DFT results

| Compound | System | Theory | Remark | Result |
|---|---|---|---|---|
| CH<sub>4</sub> on NH<sub>2</sub>/NH-covered amorphous Si<sub>3</sub>N<sub>4</sub> (4.3 and 4.3 per nm², respectively) | molecular adsorption, coverage 0.86 nm⁻² | r2SCAN+rVV10 | not checked against measurements; one small patch, and a learned potential made the glass; the surface is metastable, as it has a lower form | ΔE<sub>ads</sub> (negative means binding) -0.20 eV |
| SiPh(OMe)3 adsorbed on bare TiN(100) | molecular adsorption, coverage 0.56 nm⁻² | vdW-DF2 | the same calculation in r2SCAN+rVV10 missed its lab check | ΔE<sub>ads</sub> (negative means binding) -1.40 eV |
| AlH<sub>3</sub>(N(CH<sub>3</sub>)<sub>3</sub>)(ads) on W(110) | - | optB88-vdW//rev-vdW-DF2 | the same calculation in rev-vdW-DF2 missed its lab check | binding energy to the surface (negative if bound) -3.68 eV; ΔE<sub>f</sub> [Al(s), CH<sub>4</sub>(g), NH<sub>3</sub>(g), H<sub>2</sub>(g) reference] -1.30 eV |
| Hacac adsorbed on Cu(111) | Hacac: acetylacetone (enol) | rev-vdW-DF2 | this method missed its lab check | binding energy to the surface (negative if bound) -0.58 eV; E<sub>form</sub> (ref. CH<sub>4</sub>(g), H<sub>2</sub>O(g), H<sub>2</sub>(g)) 4.72 eV |
| SiH2(NHtBu)2 adsorbed on bare Mo(110) | molecular adsorption, coverage 0.65 nm⁻² | rev-vdW-DF2 | the same calculation in r2SCAN+rVV10 missed its lab check; at best metastable, as a reacted form is lower in r2SCAN+rVV10 | ΔE<sub>ads</sub> (negative means binding) -3.38 eV |
| CoCp(CO)2 adsorbed on Si0.5Ge0.5(100)-(2×1), with one H on each dimer atom | coverage 0.82 per nm², intact | ωB97M-V//r2SCAN+rVV10 | not checked against measurements; one random arrangement of the alloy | ΔE<sub>ads</sub> (negative means binding) -0.51 eV |
| hexafluorobutadiene adsorbed on bare monoclinic ZrO2(-111) | molecular adsorption, coverage 0.75 nm⁻² | RPBE-D3//r2SCAN+rVV10 | not checked against measurements; at best metastable, as a reacted form is lower in r2SCAN+rVV10 | ΔE<sub>ads</sub> (negative means binding) -0.88 eV |
| RuCp2 adsorbed on bare Si(100), with buckled dimers (p(2×2)) | molecular adsorption, coverage 0.85 nm⁻² | ωB97M-V//r2SCAN+rVV10 | the same calculation in r2SCAN+rVV10 missed its lab check; partly dissociated, with a bond stretched by over 18% | ΔE<sub>ads</sub> (negative means binding) -2.22 eV |
| iPr-dad adsorbed on Si-terminated CoSi2(111) | iPr-dad: 1,4-diisopropyl-1,4-diazabutadiene | optB88-vdW//rev-vdW-DF2 | the same calculation in rev-vdW-DF2 missed its lab check | binding energy to the surface (negative if bound) -2.55 eV; E<sub>form</sub> (ref. CH<sub>4</sub>(g), NH<sub>3</sub>(g), H<sub>2</sub>(g)) 5.63 eV |
| SiMe3(NMe2) adsorbed on hydroxylated anatase TiO2(001), with 4.7 terminal OH per nm² | coverage 0.78 per nm², intact | ωB97M-V//r2SCAN+rVV10 | not checked against measurements; the real surface's reconstruction is left out; at best metastable, as a reacted form is lower in r2SCAN+rVV10 | ΔE<sub>ads</sub> (negative means binding) -1.05 eV |
| Si<sub>3</sub>H<sub>8</sub>/t-MoSi<sub>2</sub>(112) (Si-terminated) | - | optB88-vdW//rev-vdW-DF2 | the same calculation in rev-vdW-DF2 missed its lab check | binding energy to the surface (negative if bound) -0.64 eV; formation energy relative to SiH<sub>4</sub>(g) and H<sub>2</sub>(g) -0.45 eV |
| SiMe3F adsorbed on amorphous HfO2 with 6.7 OH per nm² | coverage 0.84 per nm², intact | ωB97M-V//r2SCAN+rVV10 | not checked against measurements; one small patch, and a learned potential made the glass | ΔE<sub>ads</sub> (negative means binding) -0.95 eV |
| H<sub>2</sub>S adsorbed on single-layer WSe<sub>2</sub> without a substrate | molecular adsorption, coverage 0.66 nm⁻² | RPA+rSE@PBEsol//r2SCAN+rVV10 | not checked against measurements | ΔE<sub>ads</sub> (negative means binding) -0.15 eV |
| Mo(C<sub>6</sub>H<sub>6</sub>)<sub>2</sub> adsorbed on OH-terminated amorphous SiO<sub>2</sub> (4.1 OH nm⁻²) | molecular adsorption, coverage 0.69 nm⁻² | ωB97M-V//r2SCAN+rVV10 | the same calculation in r2SCAN+rVV10 missed its lab check; one small patch, and a learned potential made the glass; the surface is metastable, as it has a lower form | ΔE<sub>ads</sub> (negative means binding) -1.15 eV |
| HMe-amd adsorbed on Ir(111) | HMe-amd: N,N'-dimethylacetamidine | r2SCAN+rVV10//rev-vdW-DF2 | the same calculation in rev-vdW-DF2 missed its lab check | binding energy to the surface (negative if bound) -2.64 eV; E<sub>form</sub> (ref. CH<sub>4</sub>(g), NH<sub>3</sub>(g), H<sub>2</sub>(g)) 2.51 eV |
| SiMe3F adsorbed on hydroxylated α-Al2O3(0001), with 15.3 bridging OH per nm² | molecular adsorption, coverage 0.73 nm⁻² | r2SCAN+rVV10 | not checked against measurements | ΔE<sub>ads</sub> (negative means binding) -0.52 eV |